Q: What does RPBE//rev-vdW-DF2 give for Cl loss from SiHCl3* to give SiHCl2* and Cl* on the Si-terminated (111) facet of CoSi2 already carrying 5.4 Co adatoms per nm² (supercell area of 1.12 nm²) (remark: the program warned about an electronic state; DFT didn't follow the whole path)?
A: The E_a,rev (from separately adsorbed products) is 1.75 eV and the transition-state energy relative to the gas-phase reactant is 0.42 eV.

Q: What does PBEsol ΔSCF on r2SCAN+rVV10 geometries give for a surface Si atom (bonded to Si and 2 Ge, and to Cl of the adsorbate; 0.6 Å below the adsorbate-free surface's top heavy atom) beside intact adsorbed AlCl3 on bare Si0.5Ge0.5(100), with buckled dimers (p(2×2)) (coverage 0.82 per nm²) (remark: its lab check passed, but had no case like this; one random arrangement of the alloy)?
A: The BE(Si 2p3/2) relative to E_vac of the surface prior to adsorption (single-line experimental calibration) is 104.93 eV and the XPS chemical shift of Si 2p3/2 from the substrate component is 0.63 eV.